Computed values

compound	symmetry	system	functional	theoretical band-gap energy [eV]
CaS$_2$C$_2$O$_6$F$_6$	R$\bar{3}$	ε$_{biax}$ = +1.2% in the (0001) plane	r2SCAN+D3(BJ)	7.41
GeClI	Pnma	-	HSE06@PBE	3.21
Cd4SSe3	C2/m	-	DFT-PBEsol	0.00
Sc$_2$AsTe	R$\bar{3}$m	+2% [11$\bar{2}$0] uniaxial strain	DFT-HSE06	0.00
AuGeSb	P2$_1$3	with the lattice vectors of AuSnSb	DFT-r2SCAN	0.00
Au$_2$CoGeS$_4$	Pmn2$_1$	collinear AFM, moments changing sign from one (001) plane to the next	DFT-HSE06	1.71
PbGeP2	I-42d	-	DFT-HSE06	0.29
Li6Pb4TaNbN8	C2	-	DFT-HSE06	2.29